r2SCAN+rVV10 predicts that MoF₆/hydroxylated m-HfO₂(001), bridging OH density 7.6 nm⁻² (not dissociated, surface concentration 0.95E14 cm-2) (remark: at best metastable, as a reacted form is lower in r2SCAN+rVV10) has a deformation energy of the surface of 1.32 eV, a deformation energy of the adsorbate of 2.75 eV, an interaction energy of the deformed adsorbate and surface of -5.73 eV and a nonlocal dispersion term of the adsorption energy of -0.46 eV.
r2SCAN+rVV10 gives MoO2Cl2 adsorbed on GaAs(100)-(2×2), ending in As dimers with one H each (coverage 0.78 per nm², intact) a deformation energy of the surface of 0.22 eV, a deformation energy of the adsorbate of 0.80 eV, an interaction energy of the deformed adsorbate and surface of -1.83 eV, a nonlocal dispersion term of the adsorption energy of -0.34 eV, a zero-point energy change on adsorption of 0.01 eV and a highest harmonic wavenumber of the adsorbate of 997 cm-1.
r2SCAN+rVV10 predicts that pyrrole adsorbed on bare monoclinic ZrO2(-111) (not dissociated, surface concentration 0.75E14 cm-2) has a deformation energy of the surface of 0.27 eV, a deformation energy of the adsorbate of 0.09 eV, an interaction energy of the deformed adsorbate and surface of -1.64 eV and a nonlocal dispersion term of the adsorption energy of -0.43 eV.
r2SCAN+rVV10 gives SiMe3(NHSiMe3) adsorbed on Ge(100)-(2×1), with one OH and one H on each dimer, and every OH on the same side of the row (not dissociated, surface concentration 0.78E14 cm-2) a deformation energy of the surface of 0.07 eV, a deformation energy of the adsorbate of 0.06 eV, an interaction energy of the deformed adsorbate and surface of -1.04 eV and a nonlocal dispersion term of the adsorption energy of -0.47 eV.
r2SCAN+rVV10 gives HfCp(NMe2)3 adsorbed on GaN(0001), with OH on three in four of the top Ga atoms and H2O on the rest (not dissociated, surface concentration 0.95E14 cm-2) (remark: the slab has an unscreened polarization field; the surface is metastable, as it has a lower form) a deformation energy of the surface of 0.11 eV, a deformation energy of the adsorbate of 0.16 eV, an interaction energy of the deformed adsorbate and surface of -1.05 eV and a nonlocal dispersion term of the adsorption energy of -0.66 eV.